Computed values

According to HSE06, N on C's site with added H near the interface of SiO2 on 4H-SiC(11-20) (distance 2.4 Å from interface 1 into 4H-SiC) (remark: one site in one model; the passivant doesn't stay bonded at the defect; not checked against measurements) has a binding energy (positive if bound) relative to interstitial H 6.8 Å into the 4H-SiC (Fermi level at mid-gap of 4H-SiC) of 2.84 eV and a binding energy (positive if bound) relative to interstitial H 6.8 Å into the 4H-SiC (Fermi level at the CBM of 4H-SiC) of 0.80 eV.